Computed values

Q: What does PET-OMat-S (machine-learned potential) give for the Se_{S} defect (3-fold site) in Mo3S4 (R-3, No. 148) (1 out of 16)?
A: The substitution energy is 0.24 eV.

Q: What does r²SCAN give for the Se_{O} defect (6-fold site) in Cs2CaCd2O4 (C2/m, No. 12) (1 out of 12)?
A: The substitution energy is 1.51 eV.

Task: estimate the PET-OMat-S (machine-learned potential) result for the Nb_{Ta} defect in ScTaFe4 (F-43m, No. 216) (1 out of 4).
Answer: substitution energy 0.14 eV

Q: What does PET-OMAD-S (machine-learned potential) give for Ga substituting for Ge (site 6 of 8) in Ge8SSe5Te2 (Pm) (1 in 16) (remark: doubtful: it includes the strain energy of another functional's geometry)?
A: The substitution energy is -0.04 eV.

Task: estimate the GGA-PBEsol result for the Au_{Ni} defect in Heusler LiNi2Ge (Fm-3m, No. 225) (1 out of 16).
Answer: substitution energy 0.69 eV

Q: What does MACE-MPA-0 (machine-learned potential) give for the B_{N} defect in Ti4SnSiN2 (P-6m2, No. 187) (1 out of 8)?
A: The substitution energy is 2.32 eV.

Task: estimate the r2SCAN+rVV10 result for the Y_{Sb} defect in SnSb2Te4 (R-3m, No. 166) (1 out of 8).
Answer: substitution energy -3.70 eV

Task: estimate the vdW-DF result for the Hf_{Ta} defect in ScTa2Al4 (I4/mmm, No. 139) (1 out of 8) (remark: doubtful: it includes the strain energy of another functional's geometry).
Answer: substitution energy 0.07 eV